We ran r²SCAN+rVV10 on an m-HfO2 (111) slab in vacuum (P21/c, 5 cation layers) (with 3 NH3 taken up on each face per 49 Å² cell) (remark: not checked against measurements) and found that its surface stress f_xx (x along the 7.26 Å cell edge, tensile > 0) is 2.63 N/m, its diagonal component of the surface stress tensor perpendicular to the 7.26 Å lattice vector (tension taken as positive) is 0.24 N/m and its absolute in-plane shear surface stress parallel to the 7.26 Å cell edge is 0.60 N/m.